We ran r²SCAN+rVV10 on a Cl atom (bonded to 3 Au of the surface) of the adsorbed product of the step TiCl4 → TiCl3* + Cl* on adsorbate-free Au(111) (0.86 nm⁻² coverage) (remark: the real surface's full reconstruction is left out; the product may have lower forms) and found that its distance from Cl to the nearest surface Au atom is 2.62 Å, its largest Cl(adsorbate)–Au(surface) bond distance is 2.65 Å and its Δz above the uppermost heavy atom of the adsorbate-free surface is 1.9 Å.